| Formula | Symmetry | System | Method | Remark | Formation energy [eV] |
|---|---|---|---|---|---|
| SnPd2Ba5 | Fmmm | H(i)×, 32-atom simulation cell, with respect to the elemental phases | r2SCAN meta-GGA | doubtful | -1.10 |
| AlGa4Cu | I4/mcm | Va(Cu)×, 24-atom simulation cell, with respect to the elemental phases | BEEF-vdW | doubtful: it includes the strain energy of another functional's geometry | 0.24 |
| PdMg2Sr | Cmcm | Va(Mg)×, 32-atom simulation cell, with respect to the elemental phases | PET-OMat-S (machine-learned potential) | - | 1.12 |
| CsLiCd3O4 | Cm | neutral O vacancy (site 3 of 4), 27-atom cell, from the pure elements | DFT (PBEsol) | - | 2.98 |
| BiIn2Ca | P4/mmm | In(Bi)×, 32-atom simulation cell, with respect to the elemental phases | MACE-MPA-0 (machine-learned potential) | - | 0.31 |
| RhMg2 | Cmcm | Va(Mg)× (12-fold site), Mg-rich limit, 36-atom supercell | r2SCAN meta-GGA | - | 0.83 |
| half-Heusler lithium magnesium nitride | - | Va(Li)×, 48-atom simulation cell, with respect to the elemental phases | DFT (PBEsol) | - | 1.99 |
| Al4CuMn3 | P4/mmm | Va(Mn)× (site 2 of 2), 32-atom simulation cell, with respect to the elemental phases | PET-OMat-S (machine-learned potential) | - | 1.27 |